We ran r2SCAN on the Ag$_3$Sn$_2$Si$_3$P$_6$(110) surface (I$\bar{4}$3m) and found that its VBM depth below vacuum is 5.18 eV.
We ran the study of adsorption in HSE06 (starting from r2SCAN's structures) on the (0001) surface of InNbO3 (R-3) and found that its HSE06 adsorption energy of OH is 1.35 eV.
When clinopyroxene zinc metasilicate (C2/c) (species: O2) is calculated with r2SCAN, the energy cost of O$_2$ loss is 6.78 eV per molecule and the first-step weight loss due to O$_2$ release is 11.3 %.
When Ag3TaTe4 (P-43m) is calculated with r2SCAN, the density is 6.29 g/cm^3, the energy above the lowest-energy combination of other phases is -51 meV atom⁻¹ and the E$_{coh}$ per atom is 3.48 eV/atom.
We ran r2SCAN on a neutral nitrogen vacancy defect ($\mathrm{Vac_{N}}$) in Sr$_4$GeN$_4$ (P2$_1$/c) (N-rich regime) and found that its energy of formation is 1.72 eV.
We ran r2SCAN on Ca2Al3Ge (Cm) and found that its magnetic moment per atom is 0.00 Bohr magnetons per atom.
We ran r2SCAN on the Zr$_{13}$Zn$_2$(11$\bar{2}$) surface (P$\bar{1}$) and found that its work function φ is 4.03 eV.
We ran r2SCAN+rVV10 on the (132) surface of Zn3TeSe2 (Imm2) and found that its E$_{surf}$ is 0.50 J m-2.
When the Y$_2$OsC$_2$(011) surface (Pnma) is calculated with r2SCAN+rVV10, the E$_{surf}$ is 1.94 J m-2.
When Na$_2$Ga$_4$O$_7$ (P$\bar{3}$1m) is calculated with r2SCAN+rVV10, the atomic volume is 11.3 Å³/atom.
When the ScGa$_3$N$_4$(010) surface (Cm) is calculated with r2SCAN, the E$_{surf}$ is 1.60 J m-2.
When Mn5Co6Ga (Cmmm) is calculated with r2SCAN, the shear modulus is 121 GPa and the modulus of elasticity is 302 GPa.